DFT results

hfac ligand loss from Ru(hfac)(CO)* to give Ru(CO)* and hfac* on Ru(0001), hfac: hexafluoroacetylacetonate / optB88-vdW//rev-vdW-DF2 (remark: this method puts whole depositions too far uphill) / surface reaction energy ΔE, each adsorbate in its own cell: 0.16 eV